Within SevenNet-0 (machine-learned potential), tetragonal Bi1 O2 Sc2 [I4/mmm] (remark: without LO-TO splitting) is found to have a highest-frequency Γ mode without LO–TO splitting of 434 cm^-1.